electron-impact cracking of CFBr gas to CF⁺ + Br + 2e⁻ was studied in B2GP-PLYP-D3(BJ)//ωB97X-D3(BJ) (remark: this method's mean absolute error is over its lab check's limit), where its reaction threshold energy from thermochemistry at 0 K equals 11.81 eV.
Within DFT-r2SCAN, the 11 non-hydroxyl O atoms (those within 4 Å of the defect) at interstitial H (charge -1; as a hydroxyl; nearest metals Ga at 2.3 Å, Zn at 2.5 Å, Ga at 2.7 Å, Ga at 2.8 Å and Zn at 3.0 Å) in low-density a-InGaZnO4 model with ρ = 4.75 g·cm⁻³ (remark: not checked against measurements; a learned potential made the glass; it may ionize in a larger cell; metals trap two of the electrons, and in HSE06 such forms are almost never as stable as charge +1; includes a lasting rearrangement of the glass; without the cell's charged background, about 0.2 eV higher per unit of positive charge) is found to have a mean initial-state chemical shift in O 1s binding energy with respect to the same sites in the defect-free host of -0.18 eV.
Within DD-PBE0 on HSE06 geometries, the hydrogen interstitial neighboring the hydrogen interstitial in rutile TiO2 in P42/mnm, No. 136 (charge +1, spin 1/2, about C1 symmetry, nucleus: H with 1 O at 0.98 Å and 1 Ti at 2.38 Å, part of the defect, 3.06 Å from the atom with the most spin) (remark: this charge is never the stable one) is found to have a ¹H Fermi contact coupling of 0.04 MHz, an axial component b of the ¹H hyperfine tensor (with A∥ = a + 2b) of 1.68 MHz and a Voronoi atomic spin population ρ of 0.000 electrons.
Ga2O3 in C2/m, No. 12 (β-gallia-type structure, axes b < c < a, β = 104°, in compression along [010], other stresses relaxed) was studied in DFT-r2SCAN, where its E (small strain) equals 279 GPa.
Within harmonic transition-state theory on rev-vdW-DF2, RuCl2(CO)3(ads) → RuCl2(CO)2(ads) + CO(ads) on H-covered Ru(0001), initial H coverage 9.8 atoms nm⁻² (1.02 nm² cell) (remark: this method missed its lab check on clean surfaces' barriers; may be too fast, as any rise to the separated fragments isn't counted) is found to have a log10(k_f/s⁻¹) at 200 °C of 11.2, a log10(k_f/s⁻¹) at 300 °C of 11.5, a log10(k_f/s⁻¹) at 400 °C of 11.6 and a log10 γ (reaction probability per gas-phase collision with the surface, no blocking by the layer, 300 °C) of 0.0.
An O atom (bonded to 1 In and 2 Ga; 2.74 Å from the defect) at an O vacancy holding one H (charge -1; as H on metal; the missing O was bonded to 2 In and 2 Ga; nearest metals In at 1.5 Å, Zn at 1.7 Å, In at 2.3 Å, Ga at 2.8 Å and Ga at 3.7 Å) in amorphous phase of In-Ga-Zn-O with 4:2:3 cation stoichiometry was studied in DFT-r2SCAN (remark: such values missed their lab check; a learned potential made the glass; metals trap two of the electrons, and in HSE06 such forms are almost never as stable as charge +1), where its ¹⁷O quadrupolar coupling constant C_Q equals 5.28 MHz and its EFG tensor asymmetry equals 0.43.
wurtzite AlN with 16.7% Y on the cation sublattice ((0001) film at +2% biaxial strain, one quasi-random Al40Y8N48 cell, uniform polarization reversal through the layered hexagonal structure) was studied in DFT (LDA) (remark: not checked against measurements), where its barrier height for polarization switching equals 238.9 meV per formula unit and its reaction energy of polarization switching, E_final − E_initial, without dopant rearrangement equals 2.9 meV per formula unit.
The reaction O-H* + MoOF4 → O-MoF4(OH)* on methylated amorphous SiO2 with 2.8 × 10¹⁴ Si-CH3/cm² and 1.4 × 10¹⁴ OH/cm² (SiOCH model) (1.45 nm² cell, gas at 10 Pa) was studied in transition-state theory on rev-vdW-DF2//r²SCAN+rVV10 (remark: this method missed its lab check on sticking probabilities; a higher saddle may lie on the way; an unconfirmed saddle; one patch of a glass that a learned potential made; the product can fall back, so it assumes a further step that takes 1 s; the slab may have a lower form; with estimated vibrations), where its log10(net TOF / s⁻¹) at 150 °C, without competing reactions equals -11.2, its log10(net TOF / s⁻¹) at 250 °C, without competing reactions equals -11.7, its log10(net TOF / s⁻¹) at 350 °C, without competing reactions equals -12.0 and its log10(net TOF / s⁻¹) at 450 °C, without competing reactions equals -12.2.
MoCl5 adsorbed on a full inhibitor layer of methanethiol (bound by MeSH + OH* → CH3S* + H2O; 4.5 per nm²), less one molecule per cell, on amorphous Al2O3 with 7.2 OH per nm² (1.11 nm² cell) was studied in HSE06-D3(BJ)//r²SCAN+rVV10 (remark: not checked against measurements; includes a rearrangement of the surface; one patch of a glass that a learned potential made; the slab has a lower form), where its ΔE_ads for the molecularly adsorbed state (negative = stable) equals -1.95 eV.
The band of the rock of SiH2 bonded to Cl and Si (mixed with the motion of the slab's own bonds; one mode per cell) at the reacting site after the step SiH2Cl2(g) → SiH2Cl* + Cl* (at an adatom and the nearest rest atom (bare Si and bare Si)) on clean Si(111)-2×2 with adatoms (1.5 nm² cell) was studied in r²SCAN+rVV10 (remark: the product may have lower forms), where its harmonic frequency ω equals 485 cm^-1 and its vibrational wavenumber in the harmonic approximation with hydrogen exchanged for deuterium equals 409 cm^-1.
Within DD-r²SCAN, an indium-site vacancy in cubic InP in F-43m, No. 216 (net spin 2 μB at charge -1 and 1 μB at charge -2) (remark: the same atoms are lower as another defect; the spin is unsure) is found to have a mass-weighted displacement ΔQ between charge states -1 and -2 of 4.58 amu^½ Å and a peak atomic displacement for the -1/-2 charge-state pair of 0.41 Å.
a single Ir adatom at a B step (with a triangular microfacet), with In in every second site of its edge, of Ir(111) was studied in r²SCAN+rVV10 (remark: this method missed its lab check on metal adatoms; the program warned about an electronic state; the added element's arrangement is assumed; one such structure, met by chance), where its adsorption energy from the free atom, once it has entered or rearranged the surface equals -7.546 eV.
Mo on W's site at the 1/2⟨111⟩ edge dislocation in W in Im-3m (Burgers vector 1/2⟨111⟩, line along ⟨112⟩, glide plane (110), one defect per 7.7 Å of line) was studied in DFT-PBEsol, where its nearest-neighbor distance of Mo in the bulk equals 2.73 Å and its Löwdin charge of Mo in the bulk equals 0.15 e.
Nb-doped In2O3 (Ia-3, 9.5×10²⁰ cm⁻³, 3.12% of In sites substituted) (periodic array of neutral dopants, site beside 6 O, at the undoped r2SCAN lattice, site symmetry 2, no spin-orbit coupling) was studied in HSE06 on r²SCAN geometries (remark: not checked against measurements; another form is close in energy, and other methods may prefer it; its carriers just fill a band of the ordered array, and might be free in a random alloy), where its electron–dopant scattering potential (rms matrix element × cell volume) for states 0.62 Å⁻¹ apart and 1.21 eV from the band edge equals 40 eV Å³.
The reaction N-H* + Ru(tmm)(CO)3 → N-Ru(CO)3(tmm·H)* (Ru(tmm)(CO)3 = tricarbonyl(trimethylenemethane)ruthenium) at a full inhibitor layer of benzoic acid (bound by PhCOOH + NH2* → C7H5O2* + NH3; 4.3 per nm²) on amorphous Si3N4 surface with 4.3 NH2 nm⁻² and 4.3 NH nm⁻² (1.16 nm² cell, gas at 10 Pa) was studied in transition-state theory on HSE06-D3(BJ)//r²SCAN+rVV10 (remark: not checked against measurements; from a constrained structure, not a true saddle; its edge-sharing tetrahedra may be unusually reactive; one patch of a glass that a learned potential made; the slab has a lower form; with estimated vibrations), where its E_a(from adsorbed state, 250 °C) in the Arrhenius rate law equals 5.30 eV, its log10 of the surface reaction rate constant relative to the adsorbed state, k in s⁻¹, T = 250 °C equals -37.9 and its decadic logarithm of the reaction probability per incident molecule at 250 °C equals -51.3.
Within ωB97M-V//PBE0-D3(BJ), the gas-phase reaction GaMe2(OEt) → GaMe2(OH) + C2H4 (remark: not checked against measurements) is found to have a ΔH(298 K) of reaction of 53.5 kJ/mol, a Gibbs free energy change of the reaction at 298 K and 1 bar of 7 kJ/mol, a Gibbs free energy change of the reaction at 500 K and 1 bar of -27 kJ/mol and a Gibbs free energy change of the reaction at 700 K and 1 bar of -61 kJ/mol.
the gas-phase ion-pair formation e⁻ + Si(NMe2)(OEt) → Si(NMe2)⁺ + OEt⁻ + e⁻ was studied in B2GP-PLYP-D3(BJ)//ωB97X-D3(BJ) (remark: not checked against measurements), where its reaction threshold energy from thermochemistry at 0 K equals 9.30 eV.
Within ωB97M-V/C-PCM//B3LYP-D4, the aqueous cleavage of the Si-O bond of Si(OH)3-OAl(OH)3⁻ (a cluster model of a silicate of Al) by water (3 further explicit waters, in pure water, associative path) (remark: this method missed its lab check; the metal has fewer neighbors than in many solids, so may react far more easily than its film; the metal may hold too few waters; forms with a further bridge, which can be much lower, were left out) is found to have a Gibbs energy of activation at 25 °C taken as the largest increase from the reactants or any preceding minimum of 114.9 kJ/mol and a log10 k (Eyring, per bond, k in s⁻¹, 25 °C, pure water) of -7.3.
Within DD-r²SCAN, the carbon interstitial in baddeleyite-type HfO2 (net spin 0 μB at charge 0 and 1 μB at charge -1, in a metastable form at charge 0) (remark: a lower electronic state was found; one charge is never the lowest (negative U); the host also self-traps holes; such values missed their lab check) is found to have a vertical photoluminescence energy for hole capture at charge -1 of 2.57 eV and a Franck-Condon photoionization energy for hole release from charge 0 of 5.64 eV.
An O atom (bonded to 3 In and 1 Ga; 3.31 Å from the defect) at an O vacancy holding two H (charge 0; as two H on metals; the missing O was bonded to 1 In and 2 Ga; nearest metals Ga at 1.9 Å, Ga at 2.0 Å, In at 2.2 Å, In at 3.2 Å and Ga at 3.2 Å) in amorphous indium gallium oxide with an atomic In:Ga ratio of 1:1 was studied in DFT-r2SCAN (remark: such values missed their lab check; a learned potential made the glass), where its ¹⁷O quadrupolar coupling constant C_Q equals -2.11 MHz and its EFG tensor asymmetry equals 0.83.
Within CCSD(T)//ωB97X-D3(BJ), the gas-phase dissociative electron attachment e⁻ + PhOMe → C7H7O⁻ (SMILES [CH2]Oc1ccccc1) + H (parent molecule: anisole) (remark: not checked against measurements) is found to have a reaction threshold energy from thermochemistry at 0 K of 3.58 eV.
a parallel two-layer stack with HfS2 (AbC) below and PtSe2 (AbC) above (sites lettered from the bottom, anions in capitals, strained to a common lattice) was studied in rev-vdW-DF2 (remark: not checked against measurements), where its valence band edge referenced to the upper vacuum level equals -5.767 eV and its conduction band edge with respect to the vacuum level above the slab equals -5.340 eV.
diffusion of the Al self-interstitial in bulk Al3Sc was studied in RPBE (remark: the same calculation in r2SCAN missed its lab check), where its migration energy (E_m) equals 0.05 eV.
the reaction WCl2(OH)(g) + e⁻ → WCl2⁻(g) + OH(g) was studied in ωB97M-V//ωB97X-D3(BJ) (remark: not checked against measurements; a ground state's spin is unsure), where its reaction threshold energy from thermochemistry at 0 K equals 2.70 eV.
Within DFT-PBEsol, polar orthorhombic (Pca21) Hf0.5Zr0.5O2 with La on 12.5% of the cation sites and F on 6.25% of the anion sites (stress-free, one quasi-random Hf14Zr14La4O60F4 cell, uniform polarization reversal with oxygen crossing the cation planes, through Pbcm) (remark: not checked against measurements) is found to have a barrier height for polarization switching of 147.6 meV per formula unit, a reaction energy of polarization switching, E_final − E_initial, without dopant rearrangement of 17.6 meV per formula unit and a spontaneous polarization P_s (half the switched charge along c) of 67.7 μC/cm².
Within scalar-relativistic r²SCAN, an isolated pair of neutral S and Sb atoms (lowest electronic state found, the interaction energy over the bare nuclei's repulsion) (remark: not checked against measurements) is found to have a screening function Φ(R = 2 Å) of -0.000491 and a screening function Φ(R = 2.2 Å) of -0.000677.
the MoF5/NH3 thermal ALD process for Mo on Mo(110) (doses: 10 Pa for 2 s then 100 Pa for 10 s, with 5 s purges) was studied in a mean-field microkinetic model on r²SCAN+rVV10//rev-vdW-DF2 (worse than guessing on published processes) (remark: this model missed its lab check; no growth of Mo, with solid MoN favoured; that may be false, as this functional puts deposition too far uphill), where its net growth per cycle of molybdenum at a deposition temperature of 100 °C equals 0.00 atoms/nm².
a free-standing (100) film of 5 cation layers cut from body-centred tetragonal (P42/mnm) ZnO (indexed on a 5.5 × 5.5 × 3.3 Å cell, bare) was studied in r²SCAN+rVV10 (remark: not checked against measurements), where its mean surface M–(μ_3-O) bond distance equals 1.88 Å, its Bader partial charge averaged over surface oxygen atoms bridging 3 cations equals -1.23 e, its mean surface M–(μ_4-O) bond distance equals 1.97 Å and its Bader partial charge averaged over surface oxygen atoms bridging 4 cations equals -1.26 e.
Within r²SCAN+rVV10//rev-vdW-DF2, Al(CH3)3Cl on Rh(111) (remark: the same calculation in rev-vdW-DF2 missed its lab check; a pose with a barely broken bond is lower; some starts fell apart, so it may be short-lived; the slab's lower magnetic state isn't used) is found to have a formation energy ΔE_f with respect to solid aluminum and gaseous CH4, HCl and H2 of -0.45 eV.
a Si dangling bond (backed by two C and one N) with added H near the interface of nitrided SiO2 on 4H-SiC(11-20) (0.7 Å into the 4H-SiC from interface 2) was studied in DFT-HSE06 (remark: one site in one model; shallow levels aren't counted; a lower structure may be missing), where its stable charge state across the 4H-SiC band gap equals 0.00 e.
Within HISS, nitrogen incorporated in place of oxygen in an amorphous In-Zn-O network (In-to-Zn ratio of 1 to 2) (at an O site originally bonded to Zn at 2.02 Å, Zn at 2.04 Å, In at 2.09 Å, In at 2.16 Å) (remark: a learned potential made the glass; not checked against measurements, and a related check on crystals missed; a single hole may be bound too weakly; one site in one model) is found to have a donor level (+1/0) below E_c of 0.90 eV, an acceptor level (0/−1) below E_c of 0.76 eV, a donor level (+1/0) above E_v of 2.04 eV and an acceptor level (0/−1) above E_v of 2.17 eV.
Within LAK on r²SCAN geometries, a Zn atom (bonded to 4 O at 1.90 to 2.18 Å) in amorphous indium zinc oxide with an atomic In:Zn ratio of 1:3 (defect-free, quenched sample 3) (remark: such values missed their lab check; a learned potential made the glass) is found to have a ⁶⁷Zn C_Q of 28.6 MHz.